Simulation summary

freestanding HfO2 membrane with (101) faces and 8 cation layers, derived from the polar oIII polymorph (Pca2_1), polar c axis, +1.5% in-plane biaxial strain, 1 OH⁻ on the P+ face and 1 H⁺ on the P− face per 37 Å² by HSE06 on r2SCAN+rVV10 geometries (remark: not checked against measurements; sensitive to the arrangement of H; the k-mesh can miss a band edge) => IP of the P+ surface 7.70 eV, E_vac − E_VBM at the negative polar surface 5.86 eV, χ (P⁺ surface) 3.30 eV, electron affinity (EA) on the face with negative polarisation charge 1.46 eV, calculated band gap (counting any surface states) 4.4 eV
H-covered Si0.5Ge0.5(100)-(2×1) in which both atoms of every dimer carry one H each, reaction AsH3 → AsH2* + H* (opening one of the surface's Si-Ge bonds), lateral cell area 1.22 nm², under 10 Pa of gas by transition-state theory on r2SCAN+rVV10 (remark: this method missed its lab check on sticking probabilities; one random arrangement of the alloy) => base-10 logarithm of the per-site net rate in s⁻¹ at 150 °C, assuming no competing reactions -18.7, base-10 logarithm of the per-site net rate in s⁻¹ at 250 °C, assuming no competing reactions -14.9, base-10 logarithm of the per-site net rate in s⁻¹ at 350 °C, assuming no competing reactions -12.3, base-10 logarithm of the per-site net rate in s⁻¹ at 450 °C, assuming no competing reactions -10.4
interstitial H in amorphous In-Ga-Zn oxide (In:Ga:Zn = 2:2:1) by r²SCAN (remark: a learned potential made the glass; not checked against measurements; in r2SCAN it would probably ionise first at some sites) => standard deviation of the easiest single hop's barrier height over sites, for H hopping from metal to metal in charge state -1 0.28 eV
a-InGaZnO4 cooled at a rate of 3 × 10¹² K/s, Ga atom (bonded to 4 O; 3.00 Å from the defect) at an O vacancy (charge 0; the missing O was bonded to 1 Ga and 2 Zn; nearest metals Ga at 1.4 Å, Zn at 1.8 Å, Zn at 1.9 Å, Ga at 2.9 Å and Ga at 3.0 Å) by r²SCAN (remark: not checked against measurements; a learned potential made the glass; with the core hole its sign may differ) => ΔEB(Ga 1s, initial state) with respect to the pristine-film Ga average 0.12 eV, initial-state contribution to the Ga 1s binding energy shift, referenced to the same atom with no defect present -0.06 eV
fragmentation of adsorbed CHCHC into CHC and CH adspecies on Si-terminated Mo3Si(110) by RPBE//rev-vdW-DF2 => activation energy (Ea) relative to the adsorbed reactant state 1.73 eV
pristine Ru(0001), H2 adsorbed on a full inhibitor layer of butanal (bound by butanal → C4H7O* + ½ H2; 3.8 per nm²), A = 1.57 nm² per cell by optB88-vdW//r2SCAN+rVV10 (remark: r2SCAN+rVV10 missed its lab check on layers' densities and losses; includes a rearrangement of the surface; the adsorbed molecule has a nearly broken bond) => energy of molecular adsorption, with negative values meaning bound -0.10 eV
o-Hf0.5Zr0.5O2 (Pca2₁, polar), (111) thin film, -3% epitaxial strain, one Hf16Zr16O64 SQS supercell, lowest unconstrained path found for ferroelectric switching of 32 f.u. by r²SCAN (remark: not checked against measurements; the path passes a structure below both polar states) => ferroelectric switching barrier 22.0 meV per formula unit
the gas-phase dissociation RhCp(CO)(PH3)⁻ → RhCp(PH3)⁻ + CO by ωB97M-V//ωB97X-D3(BJ) (remark: not checked against measurements; far from the other functionals) => energy of dissociation at 0 K 1.46 eV
hydroxylated (0001) surface of α-Al2O3 with a bridging OH density of 15.3 nm⁻², reaction O-H* + W(NtBu)2(NMe2)2 → O-W(NtBu)2(NMe2)* + HNMe2 (first ligand exchange), A = 1.37 nm² per surface cell by r2SCAN+rVV10 (remark: not checked against measurements) => pre-reaction adsorption energy, negative when bound -0.99 eV, reaction energy for the lowest-energy site found, between separated reactants and separated products -1.54 eV
HCN on the γ-TiAl(110) surface terminated by Al by detailed balance with unit sticking on RPBE//rev-vdW-DF2 (remark: the same calculation in rev-vdW-DF2 missed its lab check on binding energies) => base-10 logarithm of the desorption rate constant in s⁻¹ at 200 °C -0.1, base-10 logarithm of the desorption rate constant in s⁻¹ at 300 °C 2.9, base-10 logarithm of the desorption rate constant in s⁻¹ at 400 °C 5.0
Al2Cu (space group I4/mcm, no. 140), suspended (100)-oriented film, 1.7 nm in thickness,, 17 atomic planes, both surfaces truncated at the Al plane 1.09 Å above the next Al plane, current in the [001] direction at 300 K, site-projected within atomic spheres by r²SCAN => fraction of the ballistic conductance carried by layer 7 from the top (Al) 4.4 %, fraction of the ballistic conductance carried by layer 8 from the top (Al) 4.1 %, fraction of the ballistic conductance carried by layer 9 from the top (Cu) 10.8 %
rutile TiO2, (001) epilayer with -3% strain along both in-plane directions, space group P42/mnm, axes as in undistorted rutile, ordered a ≤ b by LDA (remark: the same calculation in PBEsol on the r2SCAN+rVV10 structure missed its lab check) => high-frequency dielectric constant along a 7.72, ion-clamped dielectric constant along b 7.72, optical permittivity ε∞ along c 8.67
H3O⁺-assisted hydrolysis of Ti(OH)3–OTi(OH)3 (a cluster mimicking TiO2) at the Ti–O bond in water, 1 M etchant, +3 explicit H2O, hydrolytic cleavage by ωB97M-V/SMD//B3LYP-D4 (remark: this method missed its lab check; the metal has fewer neighbors than in many solids, so may react far more easily than its film; the metal may hold too few waters; ωB97M-V's barriers on metals are below measured ones; forms with a further bridge, which can be much lower, were left out) => overall free-energy barrier ΔG‡ (25 °C, largest climb from the reactants or any earlier minimum) 40.1 kJ mol⁻¹, log10 of the pseudo-first-order Eyring rate constant per bond in s⁻¹ at 25 °C and 1 mol/L etchant 5.8
abstraction reaction IrCl3 + SiH3 → IrCl2 + SiH3Cl in the gas phase by ωB97X-D3(BJ) => activation entropy at 298 K and 1 bar (from separated reactants, quartet path) -154.0 J/(mol K), zero-point contribution to the activation enthalpy (from separated reactants, quartet path) 11.0 kJ/mol
CH3CCCCH3/RuAl(100) (Al-terminated) by rev-vdW-DF2 (remark: this method missed its lab check) => reaction energy of formation from gaseous CH4 and gaseous H2 5.38 eV
Si(001) surface with a 2×1 surface unit cell and H termination, reaction Si2H6(g) + H* → SiH3* + SiH4(g) (exchange with a surface group; the molecule's Si atom gives one of its own H atoms to the leaving group, and takes the surface's) at a surface Si atom, A = 2.36 nm² per surface cell by transition-state theory on ωB97M-V//r2SCAN+rVV10 with a CCSD(T) cluster correction (remark: not checked against measurements) => log10 of the rate coefficient in s⁻¹ for crossing the barrier out of the adsorbed state at 800 °C 3.3, log10 of the rate coefficient in s⁻¹ for crossing the barrier out of the adsorbed state at 1000 °C 4.8